Calculated properties

LDA gives CsKSnF$_{6}$ (P3m1) (remark: doubtful: the cell and its end members may not have kept one structure) an energy of mixing from K2SnF6 and Cs2SnF6 in the P-3m1 structure of 20.50 meV/atom.